First-principles data

With rev-vdW-DF2, we obtain for Zr(cyclo[CCHCHCHCH]) adsorbed on Si-terminated ZrSi2(021) (axes c < a < b) a nearest-neighbour Zr_ads–Si_surf distance of 2.57 Å, a shortest Zr(adsorbate)–Zr(surface) bond length of 3.17 Å, a nearest-neighbour C_ads–Si_surf distance of 1.89 Å, a longest Zr–C bond in the adsorbed species of 2.51 Å and a longest intra-adsorbate C-C bond length of 1.45 Å.
With rev-vdW-DF2, we obtain for Zr(NEtMe)4 adsorbed on bare C54-TiSi2(001) (intact molecule, surface coverage 0.64 nm^-2) (remark: the thin slab distorts; the surface is metastable, as it has a lower form; a bond of the surface opens) a shortest interfacial Zr-Si bond, adsorbate Zr to substrate Si of 2.71 Å.